DFT results

When interstitial Fe in zinc-blende SiGe (space group F-43m) (an ordered alloy, charge +1, spin 3/2, about C3v symmetry, nucleus: Si with 4 Ge at 2.40 Å, 4.62 Å from the atom with the most spin, mean of 3 alike) is calculated with HSE06, the net unpaired spin inside the atomic Voronoi polyhedron is 0.004 electrons, the s-orbital spin population in the atom's PAW sphere is 0.001 electrons and the p-projected spin magnetization within the atom's PAW sphere is 0.002 electrons.

When the reaction C5H13O2Si* + H2O → C5H14O3Si + H* at a full inhibitor layer of trimethoxy(propyl)silane (bound by Si(nPr)(OMe)3 + H* → SiC5H13O2* + CH4O; 2.8 per nm²) on amorphous SiO$_2$ with 4.1 OH/nm² (at a gas pressure of 10 Pa, in a 1.45 nm² simulation cell) is calculated with transition-state theory on HSE06-D3(BJ)//r2SCAN+rVV10 (remark: r2SCAN+rVV10 missed its lab check on layers' densities and losses; one patch of a glass that a learned potential made; the slab has a lower form), the k$_B$ T² d ln k/dT for the reaction from the adsorbed state at 250 °C is 1.34 eV, the common logarithm of the forward reaction rate coefficient (per second, from the adsorbed state) at 250 °C is -1.5, the log10(k$_{rev}$/s⁻¹) at 250 °C is 4.5 and the log10 of the reaction probability per surface collision at 250 °C is -14.9.

We ran LAK on r2SCAN geometries on bulk InAs (F-43m) in which S substitutes for 6.25% of the As (N_S = 1.1×10²¹ cm⁻³) (neutral dopants in a periodic supercell, lattice constants fixed at the undoped r2SCAN+rVV10 values, without SOC) (remark: not checked against measurements; the sampled k-points may miss some valleys) and found that its E$_F$ − E$_{CBM}$ is 1.298 eV.

When pseudomorphic Os/Mo(100) (2 ML thick) is calculated with r2SCAN+rVV10 (remark: the slab's magnetism may be an artefact), the WF is 4.70 eV, the minimum first-layer–substrate Mo distance is 2.74 Å, the net Bader charge per atom of the first layer is -0.29 e, the absolute value of the Hirshfeld-projected spin moment per atom, top layer is 0.01 μ_B and the d-band center of the topmost atomic layer (E$_F$ = 0) is -1.92 eV.

When NbSi2 (space group P6222) (0.2 at.% excess Nb) is calculated with RPBE + transition-state theory with r2SCAN vibrations (remark: the same calculation in r2SCAN missed its lab check on diffusion in compounds; a lower path may exist), the in-plane (basal) diffusion activation energy Q of Nb at 300 °C (net atomic transport, not tracer) is 2.10 eV, the log10 D of Nb (D in cm²/s, net transport, not tracer) at 100 °C, perpendicular to the c axis is -33.2, the log10 D of Nb (D in cm²/s, net transport, not tracer) at 300 °C, perpendicular to the c axis is -23.1 and the log10 D of Nb (D in cm²/s, net transport, not tracer) at 400 °C, perpendicular to the c axis is -20.4.

When one H2O molecule in a-Y$_2$O$_3$ (site of lowest insertion energy in one supercell, nearest atom of the unperturbed glass 2.17 Å from its center, tightest contact H–O 1.32 Å, thermal motion neglected) is calculated with r2SCAN+rVV10 (remark: a learned potential made the glass; for the intact gas, which may also react with the glass), the sum of the net Bader charges of the molecule's atoms is -0.12 e, the length of the molecule's longest bond is 1.088 Å, the max. atomic displ. (host atoms) is 0.32 Å and the distortion energy of the glass matrix is 0.78 eV.

When an O atom (neighbours Ga at 1.80 Å (which has 4 O), Zn at 1.91 Å (4 O), Zn at 1.95 Å (4 O)) in a-InGaZnO (In:Ga:Zn = 1:1:2) (pristine, quenched model 2, 1 eV broadening, energies calibrated against the measured ZnO peak) is calculated with r2SCAN with half a core hole (remark: not checked against measurements; a learned potential made the glass), the O K-edge absorption cross section at the 1st of 2 peaks is 1.12 Mb and the σ$_{peak}$ (O K-edge, 2nd of 2 peaks) is 0.95 Mb.

We ran RPBE//r2SCAN+rVV10 on the reaction Hf(NH2)* + F* + NH3(g) → Hf(NH2)2* + HF(g) at a top Hf atom (originally bonded to already come out onto the surface, 6.3 Å from its site, and has 6 F) on fluorinated monoclinic HfO2(-111), with 18.3 F per nm² (in a rebuilt form of the surface, 1.31 nm² cell) (remark: not checked against measurements; the surface has many rebuilt forms, and lower ones may exist; the surface is metastable, as it has a lower form) and found that its ΔE$_{uptake}$ of the ligand is 1.93 eV.

We ran r2SCAN on wurtzite AlN with Sc on 33.3% of the cation sites, with the dopants confined to every second basal plane (stress-free, Al32Sc16N48 cell, lowest unconstrained path found for polarization reversal in 48 formula units) (remark: not checked against measurements) and found that its energy barrier to polarisation reversal, ΔE$_b$ is 68.8 meV per formula unit.

We ran DD-RSH-CAM on La incorporated on the Mo sublattice in 2H-molybdenum(IV) selenide (space group P6$_3$/mmc) (remark: less sure for a partly filled d or f shell; a charge may not be stable; this method missed its lab check) and found that its transition level ε(3-/2-) measured from the VBM is 1.24 eV and its transition level ε(3-/2-) measured down from the CBM is 0.14 eV.

We ran HSE06 on N on O's site with added F near the interface of amorphous Al2O3 on amorphous InGaZnO4 (6.5 Å into the amorphous InGaZnO4 from interface 1) (remark: one site in one model) and found that its net spin magnetic moment in charge state -2 is 0.00 μ_B.

When the gas-phase dissociation Fe(C4H6)(CO)3 → Fe(CO)3 + 1,3-C4H6 (ligand: butadiene) is calculated with PBE0-D3(BJ)//ωB97X-D3(BJ) (remark: not checked against measurements; the double hybrid and the other functionals disagree), the ΔE$_{diss}$(0 K) is 2.29 eV.